| formula | symmetry | system | functional | remark | result |
|---|---|---|---|---|---|
| titanium | - | (0001) slab, thickness ≈ 9 Å, Nb substituted for the outermost Ti | PBEsol | - | density of states within about 0.2 eV of the Fermi energy 1.756 states/eV per atom |
| intermetallic PtPdZn2 | #63 | (010)-oriented surface, film thickness 8.1 Å | PBEsol | doubtful | density of states within about 0.2 eV of the Fermi energy 0.360 states/eV per atom |
| intermetallic AgCdIn | #69 | (110)-oriented surface, film thickness 7.0 Å | AM05 | doubtful | density of states within about 0.2 eV of the Fermi energy 0.428 states/eV per atom |
| Pt2CuAl6 | P-3m1 | (10-10) surface, 10.8 Å film | PBEsol | - | density of states within about 0.2 eV of the Fermi energy 0.412 states/eV per atom |
| In2NAs | R3m | - | PBEsol | - | density of states within about 0.2 eV of the Fermi energy 0.186 states/eV per atom |
| metallic lithium | - | (0001) slab, thickness ≈ 10 Å, Au substituted for the outermost Li | r2SCAN | - | density of states within about 0.2 eV of the Fermi energy 0.310 states/eV per atom |
| strontium iron oxide (SrFe2O3) | #65 | (100)-oriented surface, film thickness 3.8 Å | revPBE | - | density of states within about 0.2 eV of the Fermi energy 0.525 states/eV per atom; spin polarization near the Fermi level -98.23 %; maximum local spin moment 3.531 μ_B |
| RuCoAl2 | P4/mmm | (110) surface, 8.2 Å film | WC | - | density of states within about 0.2 eV of the Fermi energy 0.927 states/eV per atom |
| intermetallic Cu3Ni | - | (111) slab, thickness ≈ 8 Å, Pt substituted for the outermost Cu | PBE | doubtful | density of states within about 0.2 eV of the Fermi energy 0.992 states/eV per atom |
| L12 AlCo3 | - | (111)-oriented surface, film thickness 6.1 Å | PBEsol | - | density of states within about 0.2 eV of the Fermi energy 1.415 states/eV per atom; spin polarization near the Fermi level -74.55 %; maximum local spin moment 1.553 μ_B |
| ordered W0.75Mo0.25Si2 | #71 | (010)-oriented surface, film thickness 11.8 Å | PBEsol | - | density of states within about 0.2 eV of the Fermi energy 0.473 states/eV per atom |
| zinc nickel telluride (ZnNiTe2) | #164 | - | r2SCAN | - | density of states within about 0.2 eV of the Fermi energy 0.585 states/eV per atom; Fermi velocity averaged over the Fermi surface 5.995 10⁵ m/s |
| dhcp cobalt metal | - | (0001)-oriented surface, film thickness 4.0 Å | WC | - | density of states within about 0.2 eV of the Fermi energy 0.770 states/eV per atom; spin polarization near the Fermi level -56.86 %; maximum local spin moment 1.727 μ_B |
| CrB-type YGe | Cmcm | (001) surface, 11.9 Å film | PBEsol | - | density of states within about 0.2 eV of the Fermi energy 0.527 states/eV per atom |
| intermetallic Ni2In3 | #164 | - | PW91 | - | density of states within about 0.2 eV of the Fermi energy 0.322 states/eV per atom |
| VB2 | - | (11-20) film, about 8 Å thick, with Ta for the outermost V | PBE | - | density of states within about 0.2 eV of the Fermi energy 0.258 states/eV per atom |
| MnP-type WP | Pnma | (001) surface, 6.2 Å film | PBEsol | - | density of states within about 0.2 eV of the Fermi energy 0.779 states/eV per atom |
| 2H-tantalum disulphide | #194 | 2D sheet, 4 layers thick | PBEsol | - | density of states within about 0.2 eV of the Fermi energy 0.733 states/eV per atom |
| intermetallic Fe2Co2PtNi | #123 | (110)-oriented surface, film thickness 4.1 Å | PBE | - | density of states within about 0.2 eV of the Fermi energy 0.752 states/eV per atom; maximum local spin moment 2.972 μ_B |
| TiTaC | P3m1 | (11-20) surface, 6.1 Å film | optB88-vdW | - | density of states within about 0.2 eV of the Fermi energy 0.805 states/eV per atom |
| ZrNiSi2 | Pmn21 | (100) surface, 5.8 Å film | PBEsol | - | density of states within about 0.2 eV of the Fermi energy 0.650 states/eV per atom |
| Au3Bi | Pmmn | (100) surface, 11.6 Å film | MS2 | doubtful | density of states within about 0.2 eV of the Fermi energy 0.367 states/eV per atom |
| yttrium nickel borocarbide | #139 | - | PBEsol | - | density of states within about 0.2 eV of the Fermi energy 0.468 states/eV per atom |
| tantalum tungsten sulfide (Ta2WS6) | #8 | 2D sheet, 1L | vdW-DF-cx | - | density of states within about 0.2 eV of the Fermi energy 0.548 states/eV per atom |